Calculated properties

With WC, we obtain for HfSiC$_2$ (P6$_3$mc) a computed direct gap E$_g$,dir of 0.989 eV.